When a single Ti adatom on monolayer h-BN under 1.5% of biaxial tension is calculated with r2SCAN+rVV10, the distance to the closest N atom at the energetically most favorable site is 2.48 Å, the Δz from the clean surface's topmost atom, at the most stable binding site is 2.03 Å, the Bader charge at the lowest-energy site is 0.40 e and the adatom local spin magnetic moment, magnitude, by Hirshfeld analysis at the energetically most favourable site is 3.20 μ_B.

We ran r2SCAN with HSE06 band edges on Mn_i in beta-MoSi2 [P6222] (remark: an unsure finite-size correction; a lower state may be missing; a charge may not be stable; this method missed its lab check on levels) and found that its ZPL energy for hole capture by the -2 charge state is 0.36 eV, its E_rel (h⁺ capture at q = -2) is 0.09 eV and its luminescence band width at 300 K for capture of a hole by the defect with charge -2 is 0.16 eV.

We ran B3LYP-D4/C-PCM on Si-Si cleavage by F⁻(aq) in SiGe modeled as the SiF3-Si(SiH3)2GeH3 cluster (explicit solvation by 3 further H2O, 1 mol dm⁻³ etchant, by an associative mechanism) (remark: this method missed its lab check; the vibrations don't confirm a saddle) and found that its ΔG(lower → upper point) at T = 25 °C using the barrier-determining pair from ωB97M-V is 64.1 kJ/mol.

When Ti_Hf-H_i in ferroelectric orthorhombic HfO2 (charge -2, spin 1/2, about C1 symmetry, nucleus: O with 2 Hf at 2.05 to 2.07 Å, 1 Ti at 2.08 Å and 1 H at 2.34 Å, 2.08 Å from the atom with the most spin) is calculated with DD-PBE0 on HSE06 geometries (remark: the electron may be partly the host's own), the isotropic ¹⁷O hyperfine constant A_iso is 3.14 MHz, the ¹⁷O anisotropic hfi parameter (A∥ − a)/2 is -0.98 MHz, the oxygen-17 quadrupole coupling constant (QCC) is 1.46 MHz and the net unpaired spin inside the atomic Voronoi polyhedron is -0.001 electrons.

We ran rev-vdW-DF2 on an ordered monolayer of the phosphonic acid C11H25O3P (R-PO(OH)2 → RPO3H* + H*, R = undecyl, H* on a surface anion) on bare rutile SnO2(110) (remark: not checked against measurements; sensitive to the slab's thickness; a small difference, which magnifies errors; at one density or more, not every molecule is bonded to the surface; at one density or more, a proton has passed between the heads, so the equation gives their average form) and found that its ΔE per added molecule (3.11 → 4.66 molecules/nm², ΔE < 0 favorable) is -2.0 eV.

We ran r2SCAN on an O atom (bonded to 3 In and 1 Zn; 3.38 Å from the defect) at an O vacancy with one H 2.6 Å away (charge -1; as H on metal; the missing O was bonded to 2 In and 2 Zn; the metals nearest to the vacant site are In at 1.6 Å, In at 1.9 Å, Zn at 2.6 Å, Zn at 2.7 Å and Zn at 2.9 Å) in amorphous indium gallium zinc oxide with an atomic ratio of In:Ga:Zn = 5:1:6 (remark: not checked against measurements; a learned potential made the glass; it may ionize in a larger cell; metals trap two of the electrons, and in HSE06 such forms are almost never as stable as charge +1; without the cell's charged background, about 0.2 eV higher per unit of positive charge; with the core hole its sign may differ) and found that its initial-state O 1s core-level shift (CLS) from the mean O binding energy in the defect-free film is -0.26 eV and its initial-state O 1s core-level binding energy shift relative to the same atom in the defect-free structure is -0.22 eV.

We ran PBEsol on rescaled r2SCAN geometries on a freestanding [001]-oriented nanowire, 0.84 nm in diameter, of ZrSi2 (zirconium silicide) [Cmcm] (modeled as a periodic Zr4Si8 cell of 12 atoms) and found that its largest atomic moment, m_max is 0.29 μ_B, its min. on-site moment μ_min (negative if antiparallel to μ_max) is -0.02 μ_B and its net total of the atom-resolved magnetic moments (12-atom cell) is 0.27 μ_B.

When the reaction C(CH3)3* → H* + CH2C(CH3)2(g) (β-hydride elimination; the group's β H atom goes to the Ga atom that bore the alkyl) at a threefold atom at the trench's edge and the dimer atom that it bears (Ga-C(CH3)3 and bare As) on otherwise clean GaAs(001)-β2(2×4) (2.55 nm² cell) is calculated with rev-vdW-DF2//r2SCAN+rVV10 (remark: not checked against measurements), the reaction energy to the separated products is 1.24 eV, the ΔE(ads. products), pre-desorption reaction energy is 0.87 eV and the E_des (product) is 0.37 eV.